{"compound": "CrB-type ZrAl", "space_group": "Cmcm", "method": "LDA", "total magnetic moment per atom [μB per atom]": 0.00}
{"compound": "Ga3PtSc3Ge2", "space_group": "P-62m", "method": "r2SCAN", "total magnetic moment per atom [μB per atom]": 0.00}